Computed values

r2SCAN+rVV10 run on GaAl5P3As3 [P3m1], +2% biaxial strain in the (0001) plane (remark: doubtful) finished: conduction-band effective mass = 0.18 m_0
PBE run on monoclinic LuTaO4 [P2/c], -1.5% uniaxial deformation along [100] (remark: doubtful) finished: hole effective mass m_h* harmonically averaged over directions = 2.250 m_0
r2SCAN+rVV10 run on 2H-WS2 [P63/mmc], +3% biaxial strain in the (0001) plane, other dimensions held finished: lowest optical-branch frequency at the BZ center (negative for an imaginary mode) = 22.01 1/cm
r2SCAN run on cubic CrRh3 [Pm-3m] (remark: doubtful; without LO-TO splitting) finished: highest optical phonon frequency at Γ = 229 1/cm
PBE run on trigonal Al3PAs2 [P3m1] finished: enthalpy of formation = -0.5 eV/atom
LAK run on orthorhombic TiNbGe2 [Cmmm], [010], [001] shear strain component = +2.4% finished: electronic DOS in a window of about ±0.2 eV centered on the Fermi energy = 0.421 states/eV per atom
PBEsol run on rhombohedral MgFeO3 [R-3], +2% uniaxial deformation along [0001] finished: electronic DOS in a window of about ±0.2 eV centered on the Fermi energy = 0.567 states/eV per atom, spin polarization P close to the Fermi level = -100 %, max. atomic spin moment m_s = 1.589 μB, strain energy = 2.456 meV/atom, uniaxial stress σ (positive in tension) = 4.227 GPa
EAM (force field) run on tetragonal Co3Pt2Pd2 [I4/mmm] (remark: doubtful: it relaxed to a cell whose proportions differ from the given one's by over 8%) finished: elastic stiffness coefficient c44 = 97.46 GPa, Poisson's ratio from the Hill-averaged bulk and shear moduli = 0.385, v_L (polycrystal) = 4.655 km/s, v_t (polycrystal) = 2.011 km/s, θ_D from the mean sound velocity = 287.8 K
PBE+D3(BJ) run on monoclinic AgInCl4 [C2/m], keeping the AuInCl4 lattice finished: computed E_g^dir = 1.780 eV
r2SCAN run on Ge2Sb2Te5 [Cm], -1.5% uniaxial strain along [001] finished: distance from tellurium to the furthest atom in its first coordination sphere = 3.381 angstrom, mean transverse strain ε_trans = 0.320 %
PET-OMAD-S (machine-learned potential) run on tetragonal Cu2GaAlSe4 [I-4], +1.5% uniaxial deformation along [100] finished: V/N = 21 Å^3/atom
r2SCAN+D3(BJ) run on trigonal MoSeS [P-3m1], +1.6% biaxial strain parallel to (0001) finished: hole effective mass m_h* harmonically averaged over directions = 0.760 m_0, strain energy = 7.314 meV/atom, average in-plane stress (tensile positive) = 3.904 GPa
PBE run on K2TaBiO6 [P4/mmm] finished: bulk modulus = 113 GPa
PBE run on trigonal Hf4BNS2 [P-3m1] (remark: doubtful) finished: electronic DOS in a window of about ±0.2 eV centered on the Fermi energy = 0.120 states/eV per atom
r2SCAN run on MgCu6Zn [P4/mmm] finished: V/N = 12 Å^3/atom
PET-OMat-S (machine-learned potential) run on cubic YTiFe4 [F-43m] finished: enthalpy of formation = -0.1 eV/atom